{"formula": "MgBeSn₂P₄", "sg": "I4̄", "case": "P vacancy (V(P))", "xc": "r²SCAN with HSE06 band edges", "unpaired electron number in the q = +1 state": 0.00, "unpaired electron number in the q = 0 state": 1, "unpaired electron number in the q = -1 state": 0.00}